Crystal; Symmetry; System; Functional; Magnetization M [μB per atom]
orthorhombic ReFeP; Pnma; (010) slab, d_slab = 7.5 Å; LDA; 0.26